* MgPbO2 (space group P4mm, #99): LDA (remark: doubtful) hole effective mass m_h* harmonically averaged over directions 1.069 m0